Simulation summary

1. Y6C2O3N (C2/m): r2SCAN reflectance (λ = 450 nm) 22 %, reflectance (λ = 550 nm) 23 %, reflectance (λ = 633 nm) 21 %, reflectance (λ = 650 nm) 21 %
2. cubic Rb4CePa3S12 (Im-3m, No. 229): r2SCAN+rVV10 reflectance (λ = 450 nm) 22 %, reflectance (λ = 550 nm) 26 %, reflectance (λ = 633 nm) 25 %, reflectance (λ = 650 nm) 24 %
3. Sc6Pb5 (Ibam): r2SCAN reflectance (λ = 450 nm) 47 %, reflectance (λ = 550 nm) 50 %, reflectance (λ = 633 nm) 52 %, reflectance (λ = 650 nm) 52 %
4. Pd2CuZn3 (P-3m1): r2SCAN reflectance (λ = 450 nm) 46 %, reflectance (λ = 550 nm) 71 %, reflectance (λ = 633 nm) 86 %, reflectance (λ = 650 nm) 89 %
5. tetragonal La2MgNi4Ge3 (P-4m2, No. 115): r2SCAN reflectance (λ = 450 nm) 43 %, reflectance (λ = 550 nm) 50 %, reflectance (λ = 633 nm) 52 %, reflectance (λ = 650 nm) 53 %
6. hexagonal CaCdGe (P-62m, No. 189): r2SCAN reflectance (λ = 450 nm) 57 %, reflectance (λ = 550 nm) 60 %, reflectance (λ = 633 nm) 63 %, reflectance (λ = 650 nm) 63 %
7. cubic Y6Sn2ON (Fm-3m, No. 225): r2SCAN reflectance (λ = 450 nm) 42 %, reflectance (λ = 550 nm) 20 %, reflectance (λ = 633 nm) 58 %, reflectance (λ = 650 nm) 61 %
8. hexagonal Y3Mg3PdCuAg (P-6, No. 174): r2SCAN reflectance (λ = 450 nm) 53 %, reflectance (λ = 550 nm) 65 %, reflectance (λ = 633 nm) 65 %, reflectance (λ = 650 nm) 64 %